Crystal & Symmetry & System & Functional & Remark & Result \\
\hline
nickel disilicide (NiSi$_2$) & Fm-3m & CaF2 prototype, tensile axis ∥ [110], all other σ$_{ij}$ = 0 & r²SCAN & - & ΔV/V$_0$ at 15% tensile strain 6.6 % \\
ruthenium metal (Ru) & Fm-3m & stretched along [111] with all other stress components relaxed to a constant 2 GPa hydrostatic tension, stress and strain in excess of their hydrostatic values & r²SCAN & - & ΔV/V$_0$ at 1% tensile strain 0.6 %; ΔV/V$_0$ at 2.5% tensile strain 1.6 % \\
zirconium diboride (ZrB$_2$) & P6/mmm & AlB$_2$ structure, under uniaxial tensile stress along [0001] & r²SCAN & - & ΔV/V$_0$ at 30% tensile strain 21.5 %; ΔV/V$_0$ at 32.5% tensile strain 23.4 %; ΔV/V$_0$ at 35% tensile strain 25.3 %; ΔV/V$_0$ at 37.5% tensile strain 27.3 % \\
CdTe & F-43m & in shear on (111) along [-1-12], other stresses relaxed & r²SCAN & - & relative volume change at 21% shear strain -1.2 %; relative volume change at 24.5% shear strain -1.6 % \\
copper (Cu) & Fm-3m & ordered alloy with Ge substituting for 1 of 16 Cu atoms, neutral Cu$_{15}$Ge cell of space group Im-3m, uniaxial tension along [110], other stress components relaxed & r²SCAN & - & ΔV/V$_0$ at 1% tensile strain 0.3 %; ΔV/V$_0$ at 2.5% tensile strain 0.7 %; ΔV/V$_0$ at 5% tensile strain 1.1 %; ΔV/V$_0$ at 6.2% tensile strain 1.3 %; ΔV/V$_0$ at 7.5% tensile strain 1.4 %; ΔV/V$_0$ at 8.1% tensile strain 1.4 % \\
zinc(II) oxide (ZnO) & P6$_3$mc & WZ, [2-1-10] compression, other σ$_{ij}$ = 0 & r²SCAN & past the first instability in r2SCAN & dilatation ΔV/V$_0$ at an applied compressive strain of 14% -6.4 %; dilatation ΔV/V$_0$ at an applied compressive strain of 16% -7.7 %; dilatation ΔV/V$_0$ at an applied compressive strain of 18% -9.1 %; dilatation ΔV/V$_0$ at an applied compressive strain of 20% -10.5 %; dilatation ΔV/V$_0$ at an applied compressive strain of 22% -12.0 %; dilatation ΔV/V$_0$ at an applied compressive strain of 24% -13.6 % \\
InAs & F-43m & in shear on (110) along [1-10], other stresses relaxed & r²SCAN & - & relative volume change at 42% shear strain -6.6 %; relative volume change at 45.5% shear strain -7.9 %; relative volume change at 49% shear strain -9.2 %; relative volume change at 52.5% shear strain -10.7 % \\
BaF2 & Fm-3m & fluorite-type structure, in shear on (001) along [110], other stresses relaxed & r²SCAN & - & relative volume change at 1.4% shear strain 0.0 %; relative volume change at 3.5% shear strain 0.0 %; relative volume change at 7% shear strain 0.0 %; relative volume change at 10.5% shear strain 0.1 %; relative volume change at 14% shear strain 0.1 %; relative volume change at 17.5% shear strain 0.2 % \\
AlN & F-43m & in shear on (111) along [-1-12], other stresses relaxed & r²SCAN & - & relative volume change at 1.4% shear strain 0.0 %; relative volume change at 3.5% shear strain 0.0 %; relative volume change at 7% shear strain -0.1 %; relative volume change at 10.5% shear strain -0.2 %; relative volume change at 14% shear strain -0.4 %; relative volume change at 17.5% shear strain -0.6 % \\
phosphorus (P) & Cmce & black phosphorus structure, a < c < b, uniaxial tension along [100], other stresses relaxed & r²SCAN+rVV10 & past the first instability in r2SCAN+rVV10 & ΔV/V$_0$ at 22.5% tensile strain -2.1 %; ΔV/V$_0$ at 25% tensile strain -2.5 %; ΔV/V$_0$ at 27.5% tensile strain -2.7 %; ΔV/V$_0$ at 30% tensile strain -3.2 % \\
boron arsenide (BAs) & F-43m & pure shear stress on the (111) plane in the [1-10] direction & r²SCAN & - & relative volume change at 21% shear strain 0.0 %; relative volume change at 24.5% shear strain -0.2 %; relative volume change at 28% shear strain -0.4 %; relative volume change at 31.5% shear strain -0.6 %; relative volume change at 35% shear strain -0.7 %; relative volume change at 38.5% shear strain -0.4 % \\
germanium (Ge) & Fd-3m & ordered alloy with P substituting for 1 of 16 Ge atoms, neutral Ge$_{15}$P supercell, space group F-43m, (111)[11-2] shear, all other stress components relaxed & r²SCAN & - & relative volume change at 21% shear strain -1.8 %; relative volume change at 24.5% shear strain -2.2 %; relative volume change at 28% shear strain -2.7 %; relative volume change at 31.5% shear strain -3.4 %; relative volume change at 35% shear strain -4.2 %; relative volume change at 38.5% shear strain -4.9 % \\